First-principles data

At the r²SCAN level, Mo₁₄WV (Cmmm) shows a C_abs/V of a small sphere in water (400–700 nm) of 9.2 μm²/μm³ and a C_abs/V of a small sphere in water (700–1350 nm) of 4.3 μm²/μm³.
At the r²SCAN level, Sr2YbOsO6 (P21/c) shows a magnetic moment of 0.00 μB/atom.
At the r²SCAN+rVV10 shifted to the HSE06 gap level, AsSe₂ (C2/m) shows a long-wavelength refractive index of 3.70, a high-frequency relative permittivity of 13.7, an index of refraction at 589 nm of 4.66, a long-wavelength birefringence of 1.096, a birefringence at 589 nm of 1.894 and a threshold energy for direct absorption of 1 per micrometer of 1.58 eV.
At the r²SCAN level, BaCaH₂P₂O₈ (P2₁/c) shows an EFG tensor eigenvalue Vzz for Ba of -10.6 ×10²¹ V/m², a quadrupole asymmetry parameter for barium of 0.13, a Ba NQCC (absolute value) of 60.7 MHz, a frequency of the uppermost Ba NQR line of 30.4 MHz, an EFG tensor eigenvalue Vzz for Ca of 2.30 ×10²¹ V/m² and a quadrupole asymmetry parameter for calcium of 0.74.
At the r²SCAN level, SnY₂Ge (P2₁/m) shows an elastic modulus c44 of 77.8 GPa, an elastic modulus c55 of 49.9 GPa, an elastic modulus c66 of 35.4 GPa, an elastic modulus c15 of -14.4 GPa, an elastic modulus c25 of 16.0 GPa and an elastic modulus c35 of 5.1 GPa.
According to HSE, Np₃AgRb₂S₈ (P1) has a calculated minimum direct band gap of 0.89 eV.
According to r²SCAN+U, AlFeSr₂O₆ (Fm3̄m) has a ΔEf of -2.58 eV per atom.
According to r²SCAN, Y4ZnInAl2 (R-3m) has a hyperbolic window width of 0.00 eV and an interband ε2 averaged over 800–2500 nm of 20.